Computed values

When Al₂ZnCGe (No. 156) (pressurized to 8 GPa) is calculated with DFT-PBE (remark: doubtful), the lattice parameter a is 3.320 Å, the cell length c is 7.830 Å, the average distance from each atom to its closest neighbor is 2.214 Å, the longest Ge–X distance (X = first-shell neighbor) is 2.629 Å and the relative volume change is -13.34 %.
When zirconium monoarsenide (No. 225) is calculated with DFT-PBE, the lattice parameter a is 5.462 Å, the density ρ is 6.772 g/cm^3, the average distance from each atom to its closest neighbor is 2.731 Å, the shortest Zr nearest-neighbour distance is 2.731 Å and the longest Zr–X distance (X = first-shell neighbor) is 2.731 Å. When ZrAs (Fm-3m) is measured, a = 5.434 Å (B1).